At the ωB97M-V/SMD//B3LYP-D4 level, the first transition state in the aqueous oxidation of the Si-Si bond of SiHF-Si on an edge of a ten-atom cage cut from silicon and capped with H, as on a (100) face (a cluster model of silicon) by H2O2 with NH3 (3 further explicit waters, etchant at 1 mol/L, its parts already together, multistep oxidation; at this point: Si-O forms and H transfer) shows a Si-Si Wiberg bond order (bond to the leaving group) of 0.95, a q_IAO(central Si) of 0.76 e, a net atomic charge of the leaving Si from IAO population analysis of -0.01 e and a WBI of the forming Si–O bond of 0.16.